Simulation summary

At the PBEsol + non-self-consistent spin-orbit coupling on rescaled r2SCAN geometries level, a free-standing 0.56 nm thick (100) film of PtSi [Pnma] (8 atomic layers, both faces Si-terminated and cut 0.96 Å above the next Pt layer) shows a N(EF) of 0.591 states/(eV atom). According to DFT (PBEsol), randomly distributed Si vacancies in cubic CoSi (cobalt silicide) [P2_13] (6% of Si sites or 3.1 defects per 100 total sites, initial magnetic moments parallel) has a N(EF) of 0.69 states/(eV atom). At the DFT (PBEsol) level, N atoms randomly occupying interstitial sites in cubic Rh [Fm-3m] (N_defects/N_sites = 5.8/100) shows a N(EF) of 1.4 states/(eV atom). At the LDA on PBEsol geometries level, randomly distributed substitutional H on N sites in cubic ZrN (zirconium nitride) [Fm-3m] (defect-to-lattice-site ratio 2.9:100, corresponding to 6% of the nitrogen positions) shows a N(EF) of 0.34 states/(eV atom). According to PBEsol on rescaled r2SCAN geometries, a freestanding (111) thin film (t = 1.18 nm) of cubic Al-Sc compound Al3Sc [Pm-3m] (5 atomic layers thick, top surface covered by an ordered chlorine overlayer at 3.5 atoms nm⁻²) has a density of states at the Fermi energy per conductor atom of 0.451 states/(eV atom). At the r2SCAN on PBEsol geometries level, randomly distributed Sc vacancies in cubic Sc-Al compound ScAl [Pm-3m] (defect-to-lattice-site ratio 6.1:100, corresponding to 12% of the scandium positions) shows a N(EF) of 0.48 states/(eV atom). According to LDA on PBEsol geometries, randomly distributed substitutional Si on Mo sites in tetragonal Mo5Si3 (molybdenum silicide) [I4/mcm] (defect-to-lattice-site ratio 6.2:100, corresponding to 10% of the molybdenum positions) has a N(EF) of 0.60 states/(eV atom). According to PBEsol on rescaled r2SCAN geometries, a freestanding (110) thin film (t = 0.67 nm) of cubic W [Im-3m] (3 atomic layers thick, top surface covered by an ordered hydrogen overlayer at 7 atoms nm⁻²) has a density of states at the Fermi energy per conductor atom of 0.777 states/(eV atom).